Ga6HfMg (P4/mmm, No. 123); DFT (r2SCAN); phonon contribution to the basal-plane electrical resistivity at room temperature 19.96 μΩ·cm; c-axis ρe-ph at room temperature 19.04 μΩ·cm; electron-phonon coupling constant λ 0.656; electron mean free path λ (300 K) 6.464 nm